Computed values

Compound & Theory & Remark & ε(0) \\
\hline
amorphous Hf87Al8Si5 oxide & r2SCAN & a learned potential made the glass & 17.321 \\
amorphous 70SnO2-19WO3-11ZnO (mol%) & r2SCAN & a learned potential made the glass & 16.811 \\
amorphous 60In2O3-20.8SiO2-19.2SnO2 (mol%) & r2SCAN & a learned potential made the glass & 14.516 \\
a-Si32Ge9Se59 & r2SCAN & a learned potential made the glass & 8.439 \\
a-As35Se65 & r2SCAN & a learned potential made the glass & 10.781 \\
amorphous 96.4ZrO2-3.6Nb2O5 (mol%) & r2SCAN & a learned potential made the glass & 24.961 \\
amorphous Ge37Te48Se15 & r2SCAN & a learned potential made the glass & 22.562 \\
amorphous 94.2SiO2-5.8Y2O3 (mol%) & r2SCAN & a learned potential made the glass & 5.143 \\